* NiSi (MnP-type), (011) twin boundary, Mn on Ni site, replacing the least crowded nickel atom, one solute atom for every 0.66 nm²: DFT (r2SCAN) (remark: not checked against measurements) segregation energy relative to a substitutional site in bulk NiSi (negative = favorable segregation) 0.00 eV